Calculated properties

B2GP-PLYP-D3(BJ)//ωB97X-D3(BJ) gives the reaction TaCl4(NC4H8)(g) + e⁻ → TaCl3(NC4H8)⁻(g) + Cl(g) (ligand: pyrrolidino) (remark: not checked against measurements; a ground state's spin is unsure) a thermochemical reaction threshold ΔE(0 K) of 3.13 eV.
rev-vdW-DF2//r²SCAN+rVV10 gives the reaction O-H* + Hf(NEt2)4 → O-Hf(NEt2)3* + HNEt2 (first ligand exchange) on α-cristobalite SiO2(101) with 4.9 single silanols per nm² (1.63 nm² cell) (remark: not checked against measurements; other bonds change too) a reaction energy ΔE, separated reactants → separated products of -2.53 eV.
r2SCAN gives an In atom (neighbours O at 2.06, 2.07, 2.15, 2.21 and 2.38 Å; nearest metal In at 3.19 Å; 2.61 Å from the defect) at an O vacancy (charge +2; the missing O was bonded to 3 In and 1 Ga; nearest metals Ga at 2.1 Å, In at 2.2 Å, In at 2.6 Å, In at 2.6 Å and Ga at 3.3 Å) in amorphous In-Ga oxide (In:Ga = 2:1) (remark: not checked against measurements; a learned potential made the glass; without the cell's charged background, about 0.2 eV higher per unit of positive charge; with the core hole its sign may differ) an initial-state In 1s core-level binding energy shift relative to the In average in the defect-free film of 0.82 eV and an initial-state chemical shift of the In 1s XPS binding energy from the same atom's defect-free value of 0.55 eV.
DD-PBE0 on HSE06 geometries predicts that a Fe_i center in zinc-blende Si0.5Ge0.5 (F-43m) (an ordered alloy, charge +1, spin 3/2, about C3v symmetry, nucleus: Ge with 4 Si at 2.40 to 2.47 Å and 1 Fe at 2.78 Å, 2.78 Å from the atom with the most spin, mean of 3 alike) (remark: the isotropic part lacks core polarization) has an isotropic component of the germanium-73 hyperfine tensor of -3.28 MHz and a b(⁷³Ge) (hyperfine tensor with A∥ = a + 2b) of -0.61 MHz.
r2SCAN predicts that wurtzite-type AlN with magnesium substituted on 8.33% and zirconium on 8.33% of the cation sites ((0001) film, 0% biaxial strain, one Al40Mg4Zr4N48 SQS) (remark: not checked against measurements) has an a lattice parameter of 3.178 Å and a c lattice parameter of 5.012 Å.
HSE06 on r²SCAN geometries gives an O atom (bonded to 2 In, 1 Ga and 1 Zn at 1.87 to 2.59 Å) in amorphous oxide with a metal composition of In:Ga:Zn = 2:2:1 (quenched, defect-free, sample ID 2) (remark: such values missed their lab check; a learned potential made the glass) a ¹⁷O quadrupole coupling C_Q (eQV_zz/h) of -3.35 MHz.
r²SCAN+rVV10 gives tricarbonyl(cycloheptatriene)molybdenum adsorbed on a full inhibitor layer of acetic acid (bound by AcOH + OH* → C2H3O2* + H2O; 5.4 per nm²), less one molecule per cell, on a-Al2O3 (7.2 OH/nm²) (in-plane cell area 1.11 nm²) (remark: one patch of a glass that a learned potential made; the reference layer relaxed to a lower form; the slab has a lower form) a d_min(H_molecule–O_inhibitor) of 2.25 Å, a vertical position of the precursor's Mo atom relative to the topmost non-hydrogen atom of the unperturbed layer, positive above of 0.7 Å and a net Bader charge of the adsorbed molecule of 0.01 e.
HSE06 (relaxed in HSE06) gives a molecule of N2 occupying an interstice in an amorphous oxide of In and Ga in the atomic ratio 1:5 (void-adjacent site where it sits as molecular N2 in charge state 0, neither N bonded to a metal, EF at the CBM, relative to N2 gas) (remark: a learned potential made the glass; not checked against measurements; without dispersion; one site in one model) an E_form, charge state 0 of 1.26 eV.